Simulation summary

Zr₃NiCu₂Al₃ (P-62m), (10-10)-oriented surface, 22.5 Å film / DFT (r2SCAN) / density of states within about 0.2 eV of the Fermi level: 0.527 states/eV per atom
Ba₂TaO₄ (I4/mmm), (001)-oriented surface, 13.3 Å film / HISS / density of states within about 0.2 eV of the Fermi level: 0.251 states/eV per atom
neptunium monosulfide (Fm-3m), (001)-oriented surface, 5.4 Å film / PBEsol+D4 / density of states within about 0.2 eV of the Fermi level: 3.898 states/eV per atom / spin polarisation near the Fermi level: 85.92 % / largest spin moment on one atom: 3.438 μB
In₃Sb₂ (P-3m1), (10-10)-oriented surface, 8.5 Å film / DFT (LDA) / density of states within about 0.2 eV of the Fermi level: 0.429 states/eV per atom
InGeTe3 (P21/m), (100) surface, 11.1 Å film / optB86b-vdW / density of states within about 0.2 eV of the Fermi level: 0.409 states/eV per atom
NiSeS (P2₁3), (001)-oriented surface, 8.5 Å film / r2SCAN+rVV10 / density of states within about 0.2 eV of the Fermi level: 0.631 states/eV per atom
YIr₃ (C2/m), (100)-oriented surface, 12.9 Å film / hybrid DFT (HSE06) / density of states within about 0.2 eV of the Fermi level: 0.629 states/eV per atom
Pd₆SnTe₂ (I4mm), (100)-oriented surface, 6.0 Å film / HSE12s / density of states within about 0.2 eV of the Fermi level: 0.331 states/eV per atom